Computed values

AuCu₂In₄ (100) in C2/m, monoclinic, 7.1 Å film by mBEEF (remark: doubtful: the k-mesh, or the interpolation on it, may be too coarse) → E_vac − EF 4.2 eV
Ru₂Co (0001) in P-3m1, trigonal, 6.3 Å film by r2SCAN (remark: doubtful) → E_vac − EF 5.3 eV
WMoS₃Se, substitutional arsenic on the sulfur site (AsS) (site 2 of 3) in a sheet, 5.56% As by MS1 (remark: doubtful) → E_vac − EF 5.6 eV
Mg3Y3AgZn2 in P-62m, (10-10) surface, 6.5 Å film by OFR2 → E_vac − EF 3.0 eV
CaIr₂SiGe (100) in P4/nmm, tetragonal, 6.2 Å film by r2SCAN → E_vac − EF 4.1 eV
CoAg3Cu2 in C2/m, (100) surface, 4.1 Å film by HSE06 (remark: doubtful) → E_vac − EF 4.2 eV
Sr₆ZnBi₂ (10-10) in P-62m, hexagonal, 15.3 Å film by HSE06 → E_vac − EF 2.5 eV
ZrMo4 in I4/m, (100) surface, 3.6 Å film by r2SCAN+rVV10 → E_vac − EF 4.3 eV
Ti5Ta in P-62m, (10-10) surface, 8.7 Å film by PBEsol (remark: doubtful: the cells may differ in a second way, such as a distortion that only some of them made, so their differences needn't come from the stated change) → E_vac − EF 3.3 eV
VTiSi₄ (110) in F222, orthorhombic, 4.0 Å film by rMS-RPBEl → E_vac − EF 3.7 eV
PtAl2, (311) film, about 7 Å thick, with Ni for the outermost Al by HISS → E_vac − EF 4.1 eV
B2 ScZn (110) in Pm-3m, cubic, 11.7 Å film by r2SCAN+D3(BJ)-ATM → E_vac − EF 3.9 eV
MgY₂S₃ (11-20) in P-3m1, trigonal, 7.6 Å film by LDA → E_vac − EF 3.0 eV
Zr₂CoGa₃, film with its surfaces parallel to the (10-10) planes, about 9 Å thick (on the ordered crystal's own axes), with Si for the outermost Ga by PBEsol → E_vac − EF 3.7 eV
Mg₅TiIr₆ (001) in Immm, orthorhombic, 6.5 Å film by HISS → E_vac − EF 4.3 eV
Y3CuAl3Si2 in P-62m, (10-10) surface, 11.9 Å film by LDA → E_vac − EF 3.2 eV